Measurements on TiO2 (anatase, I41/amd) find an electron mass of 1 m_e (smallest effective mass, slightly oxygen-deficient).
Q: What does TASK give for rutile TiO2 (remark: doubtful)?
A: The electron band mass is 0.92 m_0.

Q: What does PBE give for PbTiO2S (P4mm) (pressurized to 10 GPa) (remark: doubtful)?
A: The electron band mass is 0.76 m_0.